Calculated properties

| compound | functional | remark | result |
|---|---|---|---|
| the gas-phase protolysis RhHF5 + H2 → RhH2F4 + HF | PBE0-D3(BJ)//ωB97X-D3(BJ) | the same calculation in ωB97M-V missed its lab check on transition metals' reaction enthalpies; a species has a lower, rearranged form; a species is a high-lying quartet, not what would really form | H(products) − H(reactants) at 298 K -78.0 kJ/mol |
| the gas-phase protolysis WHCp2F + HF → WCp2F2 + H2 | ωB97M-V//ωB97X-D3(BJ) | this method missed its lab check on transition metals' reaction enthalpies | H(products) − H(reactants) at 298 K -31.3 kJ/mol; ΔG_r at 1 bar and 100 °C -19.6 kJ/mol; ΔG_r at 1 bar and 200 °C -16.7 kJ/mol; ΔG_r at 1 bar and 300 °C -14.0 kJ/mol; ΔG_r at 1 bar and 400 °C -11.5 kJ/mol |